First-principles data

r2SCAN-D4//ωB97X-D3(BJ) run on gas-phase dissociation SiMe3(OtBu) → SiMe3 + OtBu (remark: not checked against measurements) finished: bond dissociation energy at 0 K = 4.73 eV
PBE0-D3(BJ)//ωB97X-D3(BJ) run on the gas-phase dissociation B(SiCl3)Cl2 → BCl2 + SiCl3 (remark: not checked against measurements) finished: bond dissociation energy at 0 K = 3.59 eV
ωB97M-V//ωB97X-D3(BJ) run on removal of NCO from gaseous Zr(NCO)4 to leave Zr(NCO)3 (remark: not checked against measurements) finished: bond dissociation energy at 0 K = 5.10 eV
B2GP-PLYP-D3(BJ)//ωB97X-D3(BJ) run on the gas-phase dissociation CrOCl2 → CrCl2 + O (remark: not checked against measurements; spin-contaminated) finished: bond dissociation energy at 0 K = 4.80 eV